compound & symmetry & theory & E(VB) − E(VB−1) [eV] \\
\hline
TlAlS2 & C2/c & r2SCAN+rVV10 & 0.41 \\
C$_{13}$H$_{11}$ClN$_{2}$OPt & P$\bar{1}$ & r2SCAN+rVV10 & 0.05 \\